Task: estimate the DFT-PBEsol result for GdBi₂O₄Cl (space group P4/mmm).
Answer: net magnetic moment μ 0.88 μB/atom

Task: estimate the DFT-r2SCAN result for Cl substituting for O (next to 2 Ta) in TaNbO5 (space group Pm) (1 in 20).
Answer: energy of substitution 3.49 eV